First-principles data

r2SCAN meta-GGA gives O₄SeTe (#81) (window: 400 1000) a frequency of the most intense Raman mode in the 400–1000 cm⁻¹ range of 586 1/cm, a Raman efficiency of the most intense line between 400 and 1000 cm⁻¹ of 505.8 10⁻⁹ per cm and steradian, a total Raman scattering efficiency in the 400–1000 cm⁻¹ range (excluding LO modes) of 1662.5 10⁻⁹ per cm and steradian, an integrated intensity of the strongest Raman peak between 400 and 1000 cm⁻¹ relative to the whole spectrum of 16 % and a frequency of the highest optical mode at q = 0 neglecting LO–TO splitting of 894 1/cm.